According to DFT-r2SCAN, the (001) surface of TiTa2Bi (P4/nmm) has a r2SCAN molecular adsorption energy of H₂O of -0.11 eV. According to DFT-r2SCAN, triclinic FeGa₃N₃O₉Zn₈ (P1) has a V/N of 11.8 Å3/atom. At the r2SCAN+rVV10 level, orthorhombic AsGaO₄ (Imma) shows a formation energy of -1.62 eV/atom. In experiments on AsGaO4 (P3121), the formation enthalpy is -240.6 kcal/mol (298 K). According to r2SCAN (on a learned potential's structures, which DFT didn't relax again where its forces were small, with any size correction from that potential's own relaxations), MgO has an O vacancy migration barrier along the lowest-energy path of 2.25 eV. At the DFT-r2SCAN level, trigonal Li₂PbTe₂ (011̄3) (P3̄m1) shows a surface energy per unit area of 0.29 J/m^2. At the DFT-r2SCAN level, orthorhombic Cr₂O₁₂SnZr₂ (Pbcn) shows a ρ_calc of 3.35 g/cm^3 and a cohesive energy of the solid of 5.63 eV/atom. According to r2SCAN+rVV10, orthorhombic CdN₂Si (Pna2₁) has a V/N of 11.8 Å3/atom. According to DFT-r2SCAN, monoclinic GeO₆Zr₂ (C2/c) has a V/N of 10.9 Å3/atom. According to DFT-r2SCAN, rhombohedral Na₃O₁₂S₃V (R3̄) has a ρ_calc of 2.92 g/cm^3, an E_compound − E_competing phases of -2 meV per atom and a cohesive energy of the solid of 4.59 eV/atom. At the DFT-r2SCAN level, tetragonal AlHN₄ThY₂ (111) (I4/mcm) shows a surface energy per unit area of 1.60 J/m^2. According to r2SCAN+rVV10, orthorhombic BaCuFH₄Sr (Ama2) has a ρ_calc of 4.35 g/cm^3, an E_compound − E_competing phases of 10 meV per atom and a cohesive energy of the solid of 3.51 eV/atom. According to DFT-r2SCAN, orthorhombic Ba₃HO₁₃SrTi₆ (Cmmm) has a V/N of 12.5 Å3/atom.